Computed values

LiLuO2 [P3m1] by r²SCANh => computed bandgap 5.66 eV
antiperovskite Sc₃AlC by r2SCAN meta-GGA => ΔEf -0.69 eV atom⁻¹